1. Ti(N(CH3)2)3Cp adsorbed on Si/Ti-terminated C54-TiSi2(131) (axes a < b < c): rev-vdW-DF2 (remark: this method missed its lab check; some starts fell apart, so it may be short-lived) formation energy relative to gas-phase Ti(N(CH$_3$)$_2$)3Cp -2.07 eV, formation energy referenced to solid Ti and gas-phase CH$_4$, NH$_3$ and H$_2$ 7.29 eV
2. interstitial Cl in amorphous In-Ga-Zn oxide (In:Ga:Zn = 4:2:3), at a site where it rests at charge -1 as a chloride ion, with Cl bonded to Zn at 2.62 Å, In at 2.67 Å, Zn at 2.76 Å, In at 2.81 Å, In at 2.97 Å, Fermi level at the conduction band minimum, against ½Cl2: DFT (r2SCAN) (remark: a learned potential made the glass; not checked against measurements; one site in one model) energy of formation for charge state -1 -1.36 eV
3. extra H atom at an interstitial site near the amorphous HfO$_2$/amorphous InGaZnO$_4$ interface, depth of 1.3 Å in amorphous HfO$_2$ from interface 1, 1 O neighbor(s) in charge state +1, 2 Hf neighbor(s) in charge state -1, E$_F$ = E$_{VBM}$ of a-InGaZnO$_4$, referenced to molecular H$_2$: DFT (r2SCAN) (remark: one site in one model; includes a wider rearrangement of the stack; its depth differs with its charge; not checked against measurements) formation energy for a defect charge of -1 3.33 eV
4. OSiO on Al-terminated gamma-TiAl(110): r²SCAN+rVV10//rev-vdW-DF2 (remark: the same calculation in rev-vdW-DF2 missed its lab check; the slab's lower magnetic state isn't used) E$_{form}$ (ref. H$_2$O(g), SiH$_4$(g), H$_2$(g)) -3.25 eV
5. O_i in a-In-Ga-Zn-O (In:Ga:Zn = 2:1:3), at a site where it rests at charge 0 as a peroxide ion, with O bonded to In at 2.16 Å, In at 2.25 Å, In at 2.29 Å, and O bonded to Zn at 2.07 Å, Zn at 2.10 Å, Fermi level at the conduction band minimum, against ½O2: HISS (remark: a learned potential made the glass; not checked against measurements, and a related check on crystals missed; one site in one model; includes a lasting rearrangement of the glass) energy of formation for charge state -2 -1.42 eV
6. BN on the (10$\bar{1}$5) surface of ruthenium: RPBE//rev-vdW-DF2 (remark: the same calculation in rev-vdW-DF2 missed its lab check) E$_{form}$ (ref. BH$_3$(g), NH$_3$(g), H$_2$(g)) -1.64 eV
7. Cl on O's site in amorphous InGaZnO4, at an O site originally bonded to Zn at 1.97 Å, Ga at 2.01 Å, In at 2.11 Å, In at 2.54 Å, Fermi level at the conduction band minimum, against ½Cl2 and ½O2: HISS (remark: a learned potential made the glass; not checked against measurements; one site in one model; includes a lasting rearrangement of the glass) energy of formation for charge state -1 3.00 eV
8. BH$_2$ on Br/Mo(110) at an Br precoverage of 6.2 atoms/nm², A = 1.12 nm²: rev-vdW-DF2 (remark: this method missed its lab check on clean surfaces) ΔE$_f$ [BH$_3$(g)/H$_2$(g) reference] -1.97 eV, shift in adsorption energy vs. the clean surface (positive if weaker) 0.50 eV
9. TaBr$_2$ adsorbed on the N-terminated (10$\bar{1}$1) surface of ε-TaN: r²SCAN+rVV10//rev-vdW-DF2 (remark: the same calculation in rev-vdW-DF2 missed its lab check) ΔE$_f$ (vs. Ta(s), HBr(g), H$_2$(g)) -3.93 eV
10. Co(EtCp) adsorbed on Co(0001): RPBE//rev-vdW-DF2 (remark: the same calculation in rev-vdW-DF2 missed its lab check) ΔE$_f$ (vs. Co(s), CH$_4$(g), H$_2$(g)) 8.07 eV
11. Al(N(CH$_3$)$_2$)Cl fragment adsorbed on the aluminum-terminated (100) surface of RuAl: RPBE//rev-vdW-DF2 (remark: the same calculation in rev-vdW-DF2 missed its lab check) formation energy w.r.t. Al(s) + CH$_4$(g) + NH$_3$(g) + HCl(g) + H$_2$(g) 0.39 eV
12. SiCl$_2$N(C(CH$_3$)(NCH$_3$))(CH$_3$) fragment on the CoSi$_2$(111) surface terminated by Si: optB88-vdW//rev-vdW-DF2 (remark: the same calculation in rev-vdW-DF2 missed its lab check) formation energy, gas references CH$_4$, NH$_3$, SiH$_4$, HCl and H$_2$ 0.04 eV
13. H_i defect in amorphous Ga-Zn oxide, cation ratio Ga:Zn = 2:1, mean over 10 sites with 1 Ga around the site, Fermi level at the conduction band minimum, against ½H2: hybrid DFT (HSE06) (remark: a learned potential made the glass; not checked against measurements) ΔE$_f$ for q = -1, considering only hydridic H for q = -1 0.55 eV
14. cyclo[CCH(O)CHCCHCH]* on W(110): RPBE//rev-vdW-DF2 (remark: the same calculation in rev-vdW-DF2 missed its lab check) E$_{form}$ (ref. H$_2$O(g), CH$_4$(g), H$_2$(g)) 7.50 eV
15. BCl$_2$ on the (111) surface of iridium: rev-vdW-DF2 (remark: this method missed its lab check) E$_{form}$ (ref. HCl(g), BH$_3$(g), H$_2$(g)) -3.26 eV
16. V_Rh at the fcc Rh(311) surface, bulk-truncated surface: RPBE (remark: not checked against measurements) formation energy relative to the bulk 0.40 eV